First-principles data

Within DFT-HSE06, O-deficient site (V_O) with added N close to the a-HfO$_{2}$/a-In$_{2}$O$_{3}$ interface (5.4 Å into the amorphous HfO2 from interface 1) (remark: one site in one model; the defect moves or rebonds away from this site) is found to have a net spin moment (charge state +4) of 1 μB, a length of the N atom's shortest bond, to O (charge state +4) of 1.297 Å, an intrinsic atomic orbital (IAO) charge of the N atom (charge state +4) of 0.14 e and a largest Hirshfeld spin of one atom, on N (charge state +4) of 0.56 μB.
the Cl-on-S substitutional defect in suspended monolayer 2H-WS$_{2}$ subjected to 2% equibiaxial tension was studied in DFT-HSE06 (remark: such sites, shapes and spins missed their lab check), where its net spin moment (charge +1) equals 0.0 μB, its distance from the Cl atom to its nearest neighbour, W (charge +1) equals 2.48 Å, its Bader charge of the Cl atom (charge +1) equals -0.54 e, its net spin moment (charge 0) equals 1 μB, its distance from the Cl atom to its nearest neighbour, W (charge 0) equals 2.49 Å and its Bader charge of the Cl atom (charge 0) equals -0.56 e.
a near-interface Si dangling bond (three Si–C back bonds) in SiO$_{2}$/4H-SiC(1$\bar{1}$00) after H addition (0.4 Å into the 4H-SiC from interface 2) was studied in DFT-HSE06 (remark: one site in one model; the defect moves or rebonds away from this site), where its net spin moment (charge state +1) equals 1 μB and its largest Hirshfeld spin of one atom, on C (charge state +1) equals 0.59 μB.
Within DFT-HSE06, an N dangling bond (backed by three Ga) near the interface of SiO2 on the polar faces of Al0.25Ga0.75N (1.1 Å into the Al0.25Ga0.75N from interface 2, the N face, (000-1), of Al0.25Ga0.75N against SiO2) (remark: one site in one model; the defect moves or rebonds away from this site) is found to have a net spin moment (charge state +1) of 0.00 μB, a length of the N atom's shortest bond, to O (charge state +1) of 1.455 Å and an intrinsic atomic orbital (IAO) charge of the N atom (charge state +1) of -0.48 e.